## V11Co (Immm), -2.4% uniaxial strain along [001]
DFT (PBEsol) results
atomic volume: 12.5 Å³/atom

## Mg2AgAu3Cu10 (Cm)
DFT (r2SCAN) results
atomic volume: 14.2 Å³/atom